formula & case & method & remark & result \\
\hline
Ga-Zn-O in the amorphous phase (Ga:Zn at. ratio 5:1) & O atom (bonded to 4 Ga; 3.58 Å from the defect) at interstitial H (charge -1; as a hydroxyl; nearest metals Ga at 2.4 Å, Ga at 2.5 Å, Ga at 2.8 Å, Ga at 3.0 Å and Ga at 3.2 Å) & r²SCAN & such values missed their lab check; a learned potential made the glass; metals trap two of the electrons; includes a lasting rearrangement of the glass & ¹⁷O QCC (C_Q) -1.62 MHz; quadrupole asymmetry parameter η 0.58 \\
Ga-Zn-O in the amorphous phase (Ga:Zn at. ratio 1:2) & O atom (bonded to 1 Ga and 3 Zn at 1.85 to 2.07 Å), defect-free, quenched sample 4 & r²SCAN & such values missed their lab check; a learned potential made the glass & ¹⁷O QCC (C_Q) 2.58 MHz; quadrupole asymmetry parameter η 0.85 \\
amorphous Ga2O3 & O atom (bonded to 3 Ga at 1.86 to 1.87 Å), defect-free, quenched sample 5 & HSE06 on r2SCAN geometries & such values missed their lab check; a learned potential made the glass & ¹⁷O QCC (C_Q) 5.85 MHz \\
a-InGaZnO (In:Ga:Zn = 1:1:2) & O atom (bonded to 3 In and 1 Zn; 2.66 Å from the defect) at interstitial H (charge +1; as a hydroxyl; nearest metals Zn at 2.4 Å, In at 2.6 Å, In at 2.7 Å, Zn at 2.9 Å and Zn at 3.0 Å) & LAK on r2SCAN geometries & such values missed their lab check; a learned potential made the glass & ¹⁷O QCC (C_Q) 2.41 MHz \\
Ga-Zn-O in the amorphous phase (Ga:Zn at. ratio 2:1) & O atom (bonded to 3 Ga; 3.00 Å from the defect) at an O vacancy holding one H (charge +1; as H on metal; the missing O was bonded to 2 Ga and 1 Zn; nearest metals Ga at 1.7 Å, Zn at 1.8 Å, Ga at 3.0 Å, Zn at 3.3 Å and Ga at 3.5 Å) & HSE06 on r2SCAN geometries & such values missed their lab check; a learned potential made the glass & ¹⁷O QCC (C_Q) 4.59 MHz \\
In-Zn-O in the amorphous phase (In:Zn at. ratio 2:1) & O atom (bonded to 3 In and 1 Zn; 3.34 Å from the defect) at interstitial H (charge -1; as a hydroxyl; nearest metals In at 2.6 Å, In at 2.8 Å, In at 2.8 Å, In at 2.8 Å and In at 3.2 Å) & LAK on r2SCAN geometries & such values missed their lab check; a learned potential made the glass; it may ionize in a larger cell; metals trap two of the electrons, and in HSE06 such forms are almost never as stable as charge +1; includes a lasting rearrangement of the glass & ¹⁷O QCC (C_Q) -1.87 MHz \\
In-Zn-O in the amorphous phase (In:Zn at. ratio 5:1) & O atom (bonded to 4 In; 3.04 Å from the defect) at an O vacancy with one H 2.8 Å away (charge -1; as H on metal; the missing O was bonded to 2 In and 1 Zn; the metals nearest to the vacant site are In at 1.8 Å, Zn at 1.9 Å, In at 2.5 Å, Zn at 2.7 Å and In at 3.6 Å) & LAK on r2SCAN geometries & such values missed their lab check; a learned potential made the glass; it may ionize in a larger cell; metals trap two of the electrons, and in HSE06 such forms are almost never as stable as charge +1 & ¹⁷O QCC (C_Q) 3.83 MHz \\
amorphous In-Ga-Zn oxide (In:Ga:Zn = 10:1:1) & O atom (bonded to 3 In and 1 Zn; 3.24 Å from the defect) at interstitial H (charge -1; as H on metal; nearest metals In at 1.9 Å, In at 2.2 Å, Ga at 2.9 Å, Zn at 2.9 Å and In at 3.1 Å) & HSE06 on r2SCAN geometries & such values missed their lab check; a learned potential made the glass; usually not the lowest form at this charge & ¹⁷O QCC (C_Q) -1.87 MHz \\